DFT results

ordered Mg<sub>0.5</sub>Hg<sub>0.25</sub>Cd<sub>0.25</sub>S in I-42m by DFT (r2SCAN) → lattice thermal conductivity along a at 300 K by the Boltzmann equation in r2SCAN 4.67 W/(m K), lattice thermal conductivity along b at 300 K by the Boltzmann equation in r2SCAN 4.67 W/(m K), lattice thermal conductivity along c at 300 K by the Boltzmann equation in r2SCAN 2.06 W/(m K), free path beyond which half of the heat is carried at 300 K by the Boltzmann equation in r2SCAN 16.4 nm, mean lattice thermal conductivity with one isotope of each element at 300 K by the Boltzmann equation in r2SCAN 3.87 W/(m K), share of the heat-carrying phonons' scattering that is by four-phonon collisions at 300 K by the Boltzmann equation in r2SCAN 25.2 %
Cu3PSe4 in Pmn21 by DFT (r2SCAN) → lattice thermal conductivity along a at 300 K by the Boltzmann equation in r2SCAN 2.85 W/(m K), lattice thermal conductivity along b at 300 K by the Boltzmann equation in r2SCAN 2.70 W/(m K), lattice thermal conductivity along c at 300 K by the Boltzmann equation in r2SCAN 3.43 W/(m K), free path beyond which half of the heat is carried at 300 K by the Boltzmann equation in r2SCAN 110.8 nm, mean lattice thermal conductivity with one isotope of each element at 300 K by the Boltzmann equation in r2SCAN 3.01 W/(m K), share of the heat-carrying phonons' scattering that is by four-phonon collisions at 300 K by the Boltzmann equation in r2SCAN 11.2 %